Calculated properties

Within DFT-PBEsol, the band of the rock of CH3 bonded to Si (mixed with the symmetric Si-C stretch of CH3 bonded to Si; Si-O stretch of O bonded to C and Si; the 2nd highest in wavenumber of 3 such; 2 modes per cell) at the reacting site after the step O-H* + SiMe3(OMe) → O-SiMe2(OMe)* + CH4 on α-cristobalite SiO₂(101) slab bearing 4.9 single silanols (≡Si-OH) per square nanometer of surface (simulation cell of 1.6 nm²) (remark: not checked against measurements; the product may have lower forms) is found to have an IR intensity per cell with the field normal to the surface of 4.3 km/mol. Within rev-vdW-DF2, the band of the bend of CH bonded to two C (mixed with the C-C stretch of CH bonded to two C; antisymmetric deformation of CH3 bonded to C; the highest in wavenumber of 7 such; one mode per cell) at the reacting site after the step O-H* + Hf(MeCp)2Me(OMe) → O-Hf(MeCp)2(OMe)* + CH4 on hydroxyl-terminated α-Al₂O₃(0001) (15.3 μ-OH/nm²) (simulation cell of 1.4 nm²) (remark: not checked against measurements; the product may have lower forms) is found to have an IR intensity per cell with the field normal to the surface of 3.8 km/mol. Within rev-vdW-DF2, the band of the antisymmetric C-H stretch of CH3 bonded to Si (6 modes per cell) at the reacting site after the step N-H* + SiMe3(NMe2) → N-SiMe3* + HNMe2 on Si(100)-(2×1) with coadsorbed NH₂ and H (one pair per dimer, all NH₂ along one edge of the dimer row) (simulation cell of 1.2 nm²) (remark: not checked against measurements; the product may have lower forms) is found to have an IR intensity per cell with the field normal to the surface of 21 km/mol. Within rev-vdW-DF2, the band of the wag of H bonded to Ru and Si (mixed with the symmetric Ru-Si stretch of SiH bonded to three Ru; the lower in wavenumber of 2 such; one mode per cell) at the reacting site before the step Cl* + SiH3* → SiH3Cl (earlier: SiH3Cl dissociates at its bond to Cl) on bare Ru(0001) (1.0 nm² cell) (remark: not checked against measurements) is found to have an IR intensity per cell with the field normal to the surface of 0.6 km/mol. The band of the antisymmetric Si-Cl stretch of Cl bonded to Si (2 modes per cell) at the reacting site after the step O-Si(SiCl3)Cl2* + H2O → O-Si(SiCl3)Cl(OH)* + HCl (earlier: Si2Cl6 binds at O-H and loses Cl as HCl; SiCl3 = trichlorosilyl) on a-InGaZnO₄ with 6.9 surface OH sites per nm² (simulation cell of 1.2 nm²) was studied in r2SCAN+rVV10 (remark: not checked against measurements; one small patch, and a learned potential made the glass; the product may have lower forms), where its IR intensity per cell with the field normal to the surface equals 49 km/mol. The band of the bend of OH bonded to two Hf (the 4th highest in wavenumber of 4 such; one mode per cell) at the reacting site after the step O-H* + Si(nPr)Cl3 → O-Si(nPr)Cl2* + HCl on hydroxylated monoclinic HfO2(-111), with 2.3 terminal OH and 2.3 bridging OH per nm² (1.3 nm² cell) was studied in r2SCAN+rVV10 (remark: not checked against measurements; the product may have lower forms), where its IR intensity per cell with the field normal to the surface equals 4.8 km/mol. Within rev-vdW-DF2, the band of the rock of NH2 bonded to two Si (one mode per cell) at the reacting site before the step N-MoF5* + NH3 → N-MoF4(NH2)* + HF (earlier: MoF6 binds at N-H and loses F as HF; one surface proton had also moved) on β-Si₃N₄(0001) with surface densities of 6.0 nm⁻² for NH₂ and 6.0 nm⁻² for NH (simulation cell of 1.5 nm²) (remark: not checked against measurements) is found to have an IR intensity per cell with the field normal to the surface of 3.7 km/mol. The band of the symmetric Mo-C stretch of C bonded to Co, three Mo and O (mixed with the skeletal bend at C bonded to Co, three Mo and O; one mode per cell) at the reacting site after the step CoCp(CO)2 → Co(C5H5)(CO)* + CO* on bare Mo(110) (1.1 nm² cell) was studied in rev-vdW-DF2 (remark: not checked against measurements; the product may have lower forms), where its IR intensity per cell with the field normal to the surface equals 13 km/mol.